Computed values

When Sr2ZrSnO6 [P4/mmm, #123] is calculated with PBEsol, the highest phonon frequency at q = 0 for the cell used in the calculation is 808.5 1/cm.

We ran HSEsol on a WTeO6(10-10) slab [R-3, #148] (7.3 Å thick film) and found that its calculated electronic band gap is 2.44 eV.

When an InAlB2Sb4(010) slab [Cm, #8] (4.0 Å thick film) is calculated with PBEsol, the calculated min. direct gap is 0.995 eV.

When Cd6S4TeSe [Cm] is calculated with r2SCAN, the mean separation ⟨d⟩ between tellurium and its 6 closest neighbors is 2.940 angstrom and the mean separation ⟨d⟩ between selenium and its 6 closest neighbors is 2.858 angstrom.

We ran SevenNet-0 (machine-learned potential) on a TiVSi4(010) slab [Amm2, #38] (3.5 Å thick film) and found that its surface energy per unit area is 1.77 J/m^2.

When a TlBS3(010) slab [P21/c, #14] (17.6 Å thick film) is calculated with r2SCAN+rVV10, the calculated electronic band gap is 2.11 eV.

When the (110) surface of Zn3SO2 [Cmc21] (5.2 Å film) is calculated with PBE0@PBE, the calculated electronic band gap is 4.10 eV.

We ran LDA on a neutral v_Al center in cubic AlP (54-atom simulation cell, P-rich chemical potentials) (remark: doubtful: it includes the strain energy of another functional's geometry) and found that its E_f is 3.93 eV.

When InGaSe2 [P-3m1] is calculated with r2SCAN+D3(BJ), the calculated electronic band gap is 0.84 eV.

We ran PBE on a neutral v_Sb center (site 2 of 3) in BiSb3Te6 [Cm, #8] (30-atom supercell) and found that its DOS near EF (about ±0.4 eV) is 0.241 states/eV per atom.

We ran MACE-MPA-0 (machine-learned potential) on a MnFePtNi(110) slab [P4mm, #99] (11.4 Å thick film) and found that its surface energy per unit area is 1.94 J/m^2.

When CsRbMg2Br3I3 [P-6m2, #187] is calculated with RPBE, the heat of formation is -1.48 eV per atom.